First-principles data

Calculations on AgCu2SbTe4 (I-42m, No. 121) with r²SCAN+rVV10 yield a shear modulus of 18 GPa and a Young's modulus of 48 GPa.